Simulation summary

We ran RPBE on AlSc₂N₃ (Immm) (on the lattice of Sc2GaN3) and found that its electron band mass is 0.35 m_e.
We ran AM05 on HfSi₅N₈ (I-4) and found that its electron band mass is 0.84 m_e.
When Na₃SbSeS₃ (R3m) (-1.5% biaxial strain in the (0001) plane) is calculated with mBJ, the electron band mass is 1.21 m_e.
We ran PBE on CsRbCl2 (P4/mmm) (+2% biaxial strain in the (001) plane, other dimensions held) and found that its electron band mass is 0.38 m_e.
We ran PBEsol on anatase-type SnO₂ and found that its electron band mass is 0.21 m_e. Experimentally, SnO2 (P42/mnm) has an electron mass of 0.3 m_e (density-of-states).
We ran PBE on SnGeO₄ (I-4) and found that its electron band mass is 0.53 m_e.
We ran PBEsol on MgCaNH (C2) and found that its electron band mass is 0.99 m_e.
We ran r²SCAN on K₂TeBr₆ (Fm-3m) (at 2 GPa) and found that its electron band mass is 0.33 m_e.
When tetragonal ZrOS (P4/nmm) is calculated with LDA, the electron band mass is 0.39 m_e.
We ran LAK on Al₂InScN₄ (P-42m) and found that its electron band mass is 0.30 m_e.
We ran PBEsol on CdZnW2O8 (P2) (+3% biaxial strain in the (010) plane, other dimensions held) and found that its electron band mass is 1.70 m_e.
When Zn₂GeSiN₄ (Pc) (+0.5% biaxial strain in the (100) plane) is calculated with PBE, the electron band mass is 0.24 m_e.